Relaxed structures from a DFT study of the gas-phase abstraction ScCl3 + GeH3 → ScCl2 + GeH3Cl

They can include metastable forms and fragments. Learned potentials proposed many of the starting structures.

The reactants' complex (3 Cl, 1 Ge, 3 H and 1 Sc atoms, doublet), relaxed in ωB97X-D3(BJ):
8
pbc="F F F"
Sc -0.872 0.566 -1.218
Cl -2.11 -1.353 -1.141
Cl 1.03 0.648 -2.482
Cl -1.463 2.357 0.073
Ge 0.708 -0.461 0.989
H -0.314 -0.627 2.113
H 1.278 -1.77 0.443
H 1.744 0.639 1.223
